First-principles data

Ti$_{2}$CdPb (Pmmm); DFT-PBE; a 3.080 Å; length of lattice vector b 4.242 Å; cell parameter along the c axis 6.086 Å